Calculated properties

Mo1 Ni5 (Cmmm), under an applied pressure of 8 GPa by LDA -> V/N 10.5 Å^3/atom
Bi2 Ir2 S1 Se1 (P2_1) by GGA-PBEsol -> V/N 20.0 Å^3/atom
Cl1 I2 Y1 (C2/m) by HSE06+D3 -> V/N 42.2 Å^3/atom
H1 N1 Zr1 (F-43m) by r²SCAN -> V/N 10.5 Å^3/atom
In2 O8 Sb1 W1 (Cmmm) by GGA-PBEsol -> V/N 12.4 Å^3/atom
Mo3 Sn2 V3 (R32) by TM -> V/N 15.6 Å^3/atom
Au1 Ni1 Sn4 (P4/mmm) by HISS -> V/N 22.3 Å^3/atom
KBa2BiO5 (Immm) by r2SCAN+rVV10 -> V/N 18.6 Å^3/atom
Cs1 Ir1 Se2 (R-3m) by GGA-PBEsol -> V/N 24.6 Å^3/atom
Cu1 Ni2 Pd1 Sc4 (R-3m) by HSE -> V/N 16.7 Å^3/atom
Ca8 Co1 Pt1 (Fm-3m) by GGA-PBEsol -> V/N 33.5 Å^3/atom
S2 Se1 Zn3 (P3m1), +1.5% equibiaxial strain in (0001) by PET-OMAD-S+D3(BJ) (machine-learned potential) -> V/N 20.0 Å^3/atom
Pd1 Pt1 W1 (Cmcm) by PET-OMat-S (machine-learned potential) -> V/N 15.3 Å^3/atom
In3GaSe2S2 (R3m) by r2SCAN+D3(BJ) -> V/N 26.7 Å^3/atom
Au2 Ba1 Ga1 Ge1 (F222) by GGA-PBEsol -> V/N 22.4 Å^3/atom
NiAs-type BaO (P6_3/mmc), -3% equibiaxial strain in (11-20) by LDA -> V/N 19.0 Å^3/atom